Simulation summary

Si(111) surface with each topmost Si atom capped by a single OH, etch step (*Si)3Si(OH) + HBr(g) → (*Si)3SiBr + H2O(g) (HBr replacing OH), cell area 1.15 nm² | HSE06-D3(BJ)//r2SCAN+rVV10 (remark: r2SCAN+rVV10 missed its lab check on barriers; a higher saddle may lie on the way; the saddle covers only a later part of the step; the saddle covers only part of the step) | reverse barrier (from the adsorbed products) 0.50 eV
amorphous Si3N4 with 4.3 NH2 and 4.3 NH per nm², etch step (*N)3Si(NH2) + HF(g) + H2O(g) → (*N)3SiF + H2O(g) + NH3(g) (HF replacing NH2, with H2O as the proton's relay), at the Si that starts bonded to N at 1.72, N at 1.75, N at 1.77 and N at 1.77 Å, whose 1.72 Å bond breaks, 1.16 nm² cell | HSE06-D3(BJ)//r2SCAN+rVV10 (remark: r2SCAN+rVV10 missed its lab check on barriers; a barrierless path may exist; a higher saddle may lie on the way; its edge-sharing tetrahedra may be unusually reactive; one patch of a glass that a learned potential made; one site of one small amorphous model; the saddle covers only a later part of the step; the saddle covers only part of the step; the surface is metastable, as it has a lower form) | reverse barrier (from the adsorbed products) 1.37 eV
Ge(110), with one H on each top Ge atom, etch step (*Ge)GeF3 + HF(g) + NH3(g) → *GeH + GeF4(g) + NH3(g) (HF breaking the last Ge-Ge back bond, with NH3 as the proton's relay; once the site has reacted with 2 HF), 1.36 nm² cell | rev-vdW-DF2//r2SCAN+rVV10 (remark: r2SCAN+rVV10 missed its lab check on barriers; a higher saddle may lie on the way; a lower path may exist; the saddle covers only a later part of the step; the saddle covers only part of the step) | reverse barrier (from the adsorbed products) 0.42 eV
amorphous SiO2 with 1.4 free OH per nm², ligand transfer O* + Htfac → O-H* + tfac* (tfac = trifluoroacetylacetonate), which hands tfac to a top Si atom (originally bonded to 4 O), 1.45 nm² supercell | HSE06-D3(BJ)//r2SCAN+rVV10 (remark: not checked against measurements; one patch of a glass that a learned potential made; other bonds change too; the site is in a strained three-membered ring; the surface is metastable, as it has a lower form) | reverse barrier 1.53 eV
O vacancy in the near-interface region of amorphous Al2O3 on (001)-oriented bixbyite In2O3, 7.3 Å into the bixbyite In2O3 from interface 1, total charge 0, reaction: the O vacancy + H2 → 2 H on its cations | RPBE (remark: one path at one site in one model; an end point may not be fully relaxed; may include a change elsewhere in the stack; not checked against measurements) | reverse barrier 1.14 eV
O-vacancy defect near the interface of an amorphous Al2O3 film on amorphous InGaZnO4, 1.6 Å into the amorphous InGaZnO4 from interface 2, total charge +1, reaction: H in the O vacancy → the vacancy + H on a nearby anion | HSE06 (remark: one path at one site in one model; the products have a lower arrangement; not checked against measurements) | reverse barrier 0.98 eV | reaction energy (final less initial state) 0.57 eV
N-Si2Ga dangling bond near the polar GaN/Si3N4 interfaces, 1.3 Å into the amorphous Si3N4 from interface 1, the Ga face, (0001), of GaN against Si3N4, total charge 0, reaction: N• + H2 → N-H + H | r2SCAN (remark: one path at one site in one model; the H2 is bound to the site; the released atom ends up bonded, not free; a doubtful saddle; no saddle lies above both ends; not checked against measurements) | reverse barrier 0.43 eV
Cu(111) at a terrace loading of 1.1 H/nm², etch step *Cu + *H → CuH(g) (the Cu is an adatom, and takes H from the terrace), 0.88 nm² supercell | rev-vdW-DF2//r2SCAN+rVV10 (remark: not checked against measurements; a higher saddle may lie on the way; the product is barely a minimum) | reverse barrier (from the adsorbed products) 0.01 eV
SiO2 layer on Si0.5Ge0.5(001) strained to match silicon in-plane, Si dangling bond (backed by two Si and one Ge, a model of the Pb1 centre) near the interface, 1.0 Å into the Si0.5Ge0.5 from interface 1, total charge +1, reaction: Si-H + H in a bond of the channel → bare Si + H2 | HISS (remark: one path at one site in one model; the same calculation in HSE06 missed its lab check) | reverse barrier 0.70 eV
clean Ir(111), reaction Co(C5H5)(CO)* → Co(C5H5)* + CO* (further dissociation; following CoCp(CO)2 → Co(C5H5)(CO)* + CO*; the grafted Co is bonded to three Ir of the surface), 1.02 nm² supercell | rev-vdW-DF2//r2SCAN+rVV10 (remark: not checked against measurements; a structure isn't fully relaxed; its electronic state is in doubt; other bonds change too; the saddle may be that of another motion) | reverse barrier 0.52 eV
fluorinated anatase TiO2(101), with 5.2 terminal F and 5.2 bridging F per nm², etch step *TiF2 + *O + HF(g) + H2O(g) → *TiF2-F + *O-H + H2O(g) (HF splitting its H-F bond over TiF2 and O, with H2O as the proton's relay), 1.16 nm² cell | RPBE//r2SCAN+rVV10 (remark: not checked against measurements; a higher saddle may lie on the way; the product is barely a minimum; the saddle covers only a later part of the step; the saddle covers only part of the step) | reverse barrier (from the adsorbed products) 0.16 eV
otherwise H-passivated Si(001)-2×1 surface, reaction SiH2CH3* + H* → SiH2* + CH4(g) (elimination from an adsorbed fragment; the group's CH3 leaves with the other site's H) at the two atoms of one dimer (Ge-SiH2CH3 and Ge-H), 2.36 nm² supercell | HSE06-D3(BJ)//r2SCAN+rVV10 (remark: not checked against measurements; the path's product lies well above the lowest) | reverse barrier (from the adsorbed products) 0.91 eV